DFT results

low-density a-InGaZnO4 (ρ = 5.24 g/cm³), Ga atom (neighbours O at 1.80, 1.82, 1.91 and 1.92 Å; nearest metal In at 3.10 Å; 4.67 Å from the defect) at an O vacancy (charge +1; the missing O was bonded to 1 In, 1 Ga and 2 Zn; nearest metals In at 1.9 Å, Zn at 2.3 Å, Zn at 2.4 Å, Ga at 2.7 Å and Zn at 3.6 Å) by HSE06 on r²SCAN geometries (remark: a learned potential made the glass; this form is never the stable one in HSE06) => s-orbital spin population in the atom's PAW sphere 0.005 electrons, atomic p spin population (PAW sphere) 0.004 electrons, d spin density integrated over the atom's PAW sphere 0.001 electrons